formula & symmetry & system & theory & remark & result \\
\hline
amorphous InGaZnO$_{4}$ & - & O atom (bonded to 1 In, 1 Ga and 1 Zn; to 1 In, 1 Ga and 2 Zn without the defect; 3.54 Å from the defect) at interstitial H (charge -1; as a hydroxyl; nearest metals Ga at 2.3 Å, Ga at 2.4 Å, Ga at 2.7 Å, Zn at 2.7 Å and Zn at 2.7 Å) & LAK on r2SCAN geometries & such values missed their lab check; a learned potential made the glass; the structure isn't a minimum in HSE06; it may ionize in a larger cell; metals trap two of the electrons, and in HSE06 such forms are almost never as stable as charge +1; includes a lasting rearrangement of the glass; the sign means little, as η is near 1 & C_Q(¹⁷O) 4.14 MHz \\
Si in place of one W atom in the top plane of the W(110) surface & - & - & BEEF-vdW on rescaled rev-vdW-DF2 geometries & the same calculation in rev-vdW-DF2 missed its lab check on pure metals & formation energy of substitutional Si on the W site (referenced to the elemental solids) -1.13 eV; segregation energy E$_{seg}$ with respect to the same type of site at a depth of 4.4 Å (negative if this site is favoured) -1.66 eV \\
fragmentation of adsorbed SiH$_{3}$SiH$_{2}$SiH$_{2}$ into SiH$_{2}$SiH$_{2}$ and SiH$_{3}$ adspecies on Si-terminated NbSi$_{2}$(10$\bar{1}$2) & - & - & RPBE//rev-vdW-DF2 & not checked against measurements; an adsorbate has partly split & ΔE$_{rxn}$ (species adsorbed separately) -0.80 eV \\
isolated O⁰–Pb⁰ atom pair & - & lowest-lying state found, measured from the free-atom dissociation limit & scalar-relativistic PBE0 & not checked against measurements; lacks spin-orbit coupling, which matters here & pair potential V(r) at r = 1.5 Å 0.854 eV; pair potential V(r) at r = 1.6 Å -2.149 eV; pair potential V(r) at r = 1.8 Å -4.538 eV \\
fragmentation of an isolated RhCl(PF3)2 molecule into RhCl(PF3)⁻ and PF3 upon electron attachment & - & - & r2SCAN-D4//ωB97X-D3(BJ) & not checked against measurements & thermochemical onset at 0 K -0.72 eV \\
Si(111) with one H on each top Si atom & - & etch step (*Si)SiCl3 + HCl(g) → *SiH + SiCl4(g) (HCl breaking the last Si-Si back bond; once the site has reacted with 2 HCl), simulation cell with a 1.15 nm² cross-section parallel to the surface & transition-state theory on ωB97M-V//r2SCAN+rVV10 & r2SCAN+rVV10 missed its lab check on barriers; a higher saddle may lie on the way; other bonds change too & log10 of the rate per empty site in s⁻¹ for gas-phase reactant at 1 Torr crossing the barrier at 25 °C -25.8; log10 of the rate per empty site in s⁻¹ for gas-phase reactant at 1 Torr crossing the barrier at 250 °C -13.4; log10 of the rate per empty site in s⁻¹ for gas-phase reactant at 1 Torr crossing the barrier at 600 °C -6.7; lg(k/s⁻¹) at 25 °C, reactant already adsorbed -19.7; lg(k/s⁻¹) at 250 °C, reactant already adsorbed -6.3 \\
freestanding (111)-oriented film of cubic ZrO$_{2}$ (P$\bar{4}$3m, 2 cation layers thick) & - & without adsorbed species & r2SCAN+rVV10 & not checked against measurements; the film left that phase as it relaxed, and what it became depends on the search & mean Bader charge of the cations in cation layer 1, counted inward from the surface and averaged over the two faces 2.68 e \\
Si DB with Si_2O backbonding near the HfO$_{2}$/Si(001) interface & - & 0.6 Å into the Si from interface 2, the lower (001) face of Si against HfO2, total charge 0, reaction: Si-H + H′2 → Si-H′ + HH′ & RPBE & one path at one site in one model; the products have a lower arrangement; the same calculation in HSE06 missed its lab check & reverse barrier 1.17 eV \\
CuAl2 & I4/mcm & free-standing 0.37 nm thick (101) film, 6 atomic layers, both faces Al-terminated and cut 0.34 Å above the next Cu layer & RPBE on rescaled r2SCAN geometries & - & DOS at E$_{F}$ 0.548 states/(eV atom) \\
gas-phase silylation Rh(C2H4)2(acac) + Si2H6 → Rh(C2H4)2(SiH3) + SiH3OC(CH3)(CHC(CH3)(O)) & - & acac: acetylacetonate & transition-state theory with Eckart tunneling on PW6B95-D3(BJ)//ωB97X-D3(BJ) & not checked against measurements; a far lower saddle may exist; the pair may be trapped as a complex & log₁₀[k$_{∞}$(100 °C)/(cm³ molec⁻¹ s⁻¹)] -21.7; log₁₀[k$_{∞}$(200 °C)/(cm³ molec⁻¹ s⁻¹)] -20.2; log₁₀[k$_{∞}$(300 °C)/(cm³ molec⁻¹ s⁻¹)] -19.3; log₁₀[k$_{∞}$(400 °C)/(cm³ molec⁻¹ s⁻¹)] -18.6 \\
gas-phase addition of NH$_{3}$ to Ta((CH$_{3}$)$_{3}$CN)(N(CH$_{3}$)$_{2}$)3 to give Ta((CH$_{3}$)$_{3}$CNH)(N(CH$_{3}$)$_{2}$)3(NH$_{2}$) (with NH$_{3}$ as the second reactant) & - & - & transition-state theory with Eckart tunneling on ωB97M-V//ωB97X-D3(BJ) & not checked against measurements; may be far slower at low pressure & log₁₀[k$_{∞}$(100 °C)/(cm³ molec⁻¹ s⁻¹)] -20.9; log₁₀[k$_{∞}$(200 °C)/(cm³ molec⁻¹ s⁻¹)] -19.5; log₁₀[k$_{∞}$(300 °C)/(cm³ molec⁻¹ s⁻¹)] -18.5; log₁₀[k$_{∞}$(400 °C)/(cm³ molec⁻¹ s⁻¹)] -17.7 \\
Mo cluster of 5 atoms on the hydroxylated α-Al$_{2}$O$_{3}$(0001) surface, with 15.3 bridging OH per nm² & - & energetically best mounded or standing shape & r2SCAN+rVV10 & - & minimum Mo-Mo interatomic distance in the cluster 2.25 angstrom; shortest distance to a surface O atom 2.23 angstrom; total Bader charge of the cluster 0.20 e; net Hirshfeld spin moment of the cluster 1.7 μB; cluster–substrate binding energy excluding the relaxation of the detached cluster (positive = bound) 3.34 eV \\
exchange reaction Ge(OH)$_{3}$(OGe(OH)$_{3}$) + H$_{2}$SO$_{4}$ → S(O)$_{2}$(OH)(OGe(OH)$_{3}$) + Ge(OH)$_{4}$ in aqueous medium & - & 1 M undissociated species in pure water, implicit solvent only & PBE0-D3(BJ)/SMD//B3LYP-D4 & checked against only a few measurements & Δ$_{r}$G(25 °C) -1.5 kJ/mol \\
an isolated pair of neutral Cl and Mn atoms & - & lowest electronic state found, relative to the separate atoms & scalar-relativistic Hartree-Fock & not checked against measurements & pair potential V(r) at r = 1.8 Å -0.205 eV; pair potential V(r) at r = 2 Å -2.355 eV \\
gas-phase reaction BCl2(OtBu) → BCl2 + OtBu & - & - & r2SCAN-D4//PBE0-D3(BJ) & not checked against measurements & bond dissociation enthalpy at 298 K 528.8 kJ/mol \\
the reaction RhF6(g) + 3/2 SiH4(g) → Rh(s) + 3/2 SiF4(g) + 3 H2(g) & - & - & rev-vdW-DF2 & this method missed its lab check, putting depositions too far uphill & electronic contribution to the reaction energy -15.02 eV; thermodynamic driving force as ΔG of reaction at 200 °C, each gas at 1 bar -16.08 eV; thermodynamic driving force as ΔG of reaction at 300 °C, each gas at 1 bar -16.29 eV; thermodynamic driving force as ΔG of reaction at 400 °C, each gas at 1 bar -16.51 eV \\
amorphous AlF$_{3}$ & - & reaction Al* + F* + SiI4(g) → AlI* + SiFI3(g) at a top Al atom (originally bonded to 5 F), simulation cell with a 1.39 nm² cross-section parallel to the surface & rev-vdW-DF2//r2SCAN+rVV10 & not checked against measurements; one site of one small amorphous model & ΔE$_{rxn}$ for the ligand-uptake step 0.00 eV \\
a single P adatom on Ir(111) & - & - & r2SCAN+rVV10 & - & nearest Ir neighbor distance in the transition-state geometry of the most favorable hop 2.23 angstrom; transition-state height above the clean surface's topmost atom, for the lowest-barrier hop 1.77 angstrom; net atomic charge from Bader analysis at the saddle of the easiest hop 0.24 e; magnitude of the Hirshfeld atomic spin population N↑ − N↓ of the adatom at the easiest hop's saddle point 0.00 μB \\
monoclinic hafnium oxide & P2$_{1}$/c & Zr substitutional on Hf, total spin moment of 0 μB in the 0 charge state and 1 μB in the -1 charge state & DD-r2SCAN + one-dimensional multiphonon theory with HSE06 coupling & from an extrapolated curve; near or past the s-wave limit, so it only shows fast capture; such values missed their lab check badly, and real capture can be far faster & direct non-radiative multiphonon capture cross-section for electrons at 300 K, defect initially in charge state 0 5e-14 cm² \\
1,3-dimethylimidazol-2-ylidene adsorbed on bare Ru(0001) & - & intact molecule, surface coverage 0.99 nm^-2 & r2SCAN+rVV10 & - & adsorbate charge state from Bader charge analysis (net charge, electron gain negative) -0.50 e; work function shift upon adsorption -1.55 eV \\
SiCl surface species on a TaSi$_{2}$(10$\bar{1}$2) slab with silicon termination & - & - & optB88-vdW//rev-vdW-DF2 & the same calculation in rev-vdW-DF2 missed its lab check & reaction energy to form it from the gases SiH$_{4}$, HCl and H$_{2}$ -1.46 eV \\
SnCl$_{2}$⁻ + H$_{2}$O dissociation channel of gas-phase SnCl$_{2}$(OH$_{2}$)⁻ (a loose complex of fragments) & - & - & ωB97M-V//ωB97X-D3(BJ) & not checked against measurements & dissociation energy (T = 0 K) 0.44 eV \\
an O vacancy with added N near the interface of amorphous SiO2 on amorphous InGaZnO4 (model 2) & - & 5.7 Å into the amorphous SiO2 from interface 1 & HSE & one site in one model & net magnetic moment (spin only) in charge state 0 1 μB; shortest bond distance from the N atom, to a neighbouring Si, charge state 0 1.695 angstrom; IAO partial charge on N (charge state 0) -0.81 e; Hirshfeld spin on the main spin-bearing atom, N, q = 0 0.74 μB \\
α-quartz silica & - & complex of a B substitutional on Si and a C substitutional on O, charge -1, spin 1, about C1 symmetry, nucleus: B with 3 O at 1.47 Å and 1 C at 1.59 Å, part of the defect, 1.59 Å from the atom with the most spin & r2SCAN on HSE06 geometries & - & C$_{Q}$(¹¹B) -1.13 MHz; Voronoi spin population of the atom -0.004 electrons \\